Calculated properties

1. Sc2MnNiO6(0 1 0) (space group P21/c), 10.7 Å thick: r2SCAN+rVV10 (remark: not the ground state) ionization potential 5.89 eV
2. CoNi(0 0 1) (space group Pnma), 9.9 Å thick: HSE03 (remark: doubtful: it includes the strain energy of another functional's geometry) specific surface energy 1.76 J m⁻²
3. ordered GeSe0.25Te0.5S0.25 (space group Cm): B3PW91 (remark: doubtful) median of the optical transition energies 2.588 eV
4. CrNi5 (space group P4/mmm): PBEsol lowest zone-center optical phonon frequency (negative if imaginary) 115.4 1/cm
5. HfRhPtZn (space group I-4m2), Ni substituting for Pt, on 1 of 8 sublattice sites: PBEsol density of states N(E) averaged over approximately EF ± 0.4 eV 0.310 states/eV per atom
6. Sc4AsS3 (space group I4/mmm), neutral S-site vacancy (site 1 of 2), 32 atoms/cell: HSE06 density of states N(E) averaged over approximately EF ± 0.4 eV 0.410 states/eV per atom
7. Cu4Al3GaO8 (space group C2/m): SevenNet-l3i5 (machine-learned potential) bulk modulus B0 166 GPa
8. Mg4Pt2GaSi (space group P-6m2), (11-20) surface, 4.3 Å film: r2SCAN calculated band gap 0.00 eV
9. Au4In5Sn3 (space group R3m): r2SCAN ΔHf -0.22 eV/atom
10. CaCoMnGe2 (space group I-4m2), Si substituting for Ge, on 1 of 10 sublattice sites: r2SCAN (remark: doubtful) density of states N(E) averaged over approximately EF ± 0.4 eV 0.407 states/eV per atom, spin polarization near the Fermi level 10.38 %, total magnetic moment per cell 11.69 μ_B, max. atomic spin moment ms 3.488 μ_B
11. MnAl(1 1 0) (space group Pm-3m), 6.2 Å thick: HSE12s (remark: doubtful: it includes the strain energy of another functional's geometry) specific surface energy 0.87 J m⁻²
12. Na2SnF6 (space group P-31m), Hg substituting for Na, on 1 of 6 sublattice sites: MS-B86bl total magnetic moment per cell 0.998 μ_B, max. atomic spin moment ms 0.473 μ_B
13. Ti6RuFe(1 0 0) (space group I4/mmm), 8.5 Å thick: HSE06 density of states N(E) averaged over approximately EF ± 0.2 eV 0.476 states/eV per atom
14. Sb4Se3 (space group R-3m): r2SCAN+D3(BJ) density of states N(E) averaged over approximately EF ± 0.4 eV 0.100 states/eV per atom
15. RhSn2 (space group Fm-3m): PBEsol bulk modulus B0 115 GPa
16. ordered In0.2Al0.8N (space group I-4): PET-OMat-S (machine-learned potential) lowest zone-center optical phonon frequency (negative if imaginary) 196.8 1/cm
17. cubic Laves phase TiCo2: r2SCAN (remark: doubtful) ΔHf -0.25 eV/atom
18. Pt2NiGe4(11-20) (space group R-3m), 7.8 Å thick: r2SCAN E_vac − EF 4.77 eV
19. ordered Cd0.6Zn0.4S0.4Te0.6(11-20) (space group R3m), 8.5 Å thick: LDA (remark: doubtful: it includes the strain energy of another functional's geometry) specific surface energy 0.27 J m⁻²
20. RbScO2 (space group I-42d): SevenNet-0 (machine-learned potential) (remark: without LO-TO splitting) highest phonon wavenumber at q = 0 (without LO–TO splitting) 707 1/cm
21. TlO4Br (space group Pnma), (001) surface, 7.6 Å film: PBEsol calculated band gap 3.04 eV
22. LaScAl2O6(1 0 0) (space group Imm2), 7.9 Å thick: PBEsol (remark: doubtful: the cell's symmetry or starting geometry may have kept it from a lower structure) slab thickness d between the centres of the outermost atoms 7.332 angstrom
23. Y2IrPdC (space group P4/mmm), neutral Pd-site vacancy, 40 atoms/cell: OFR2 density of states N(E) averaged over approximately EF ± 0.4 eV 0.422 states/eV per atom
24. WAlO4 (space group Cmmm), Si substituting for O (next to 1 Al and 2 W), 6.25% Si: r2SCAN+SOC (remark: doubtful: the average over energy may be far from the value at the Fermi level itself, and can even change the other way) density of states N(E) averaged over approximately EF ± 0.4 eV 0.077 states/eV per atom
25. Pt3TiTeSe7 (space group Cm), sheet, 2 layers: r2SCAN+rVV10 (remark: doubtful) electron affinity 5.38 eV
26. Na3LaCl6 (space group R-3): r2SCAN+D3(BJ) calculated band gap 5.20 eV
27. Ta5Si3 (space group Fmmm), Pt substituting for Ta (site 1 of 3), 1 in 20: r2SCAN density of states N(E) averaged over approximately EF ± 0.4 eV 0.385 states/eV per atom
28. SrGeTeO6 (space group P312): HSE06 calculated band gap 5.24 eV
29. Ba5Bi2O2 (space group C2/m): HSE06 calculated band gap 1.42 eV
30. TaRh (space group P2/m), (001) surface, 11.3 Å film: HSE06 (remark: doubtful: it includes the strain energy of another functional's geometry) specific surface energy 2.34 J m⁻²
31. Mg6Si2N (space group Fm-3m): BEEF-vdW ΔHf -0.21 eV/atom
32. Sc2S (space group P4/nmm): v2-sregTM density of states N(E) averaged over approximately EF ± 0.4 eV 0.759 states/eV per atom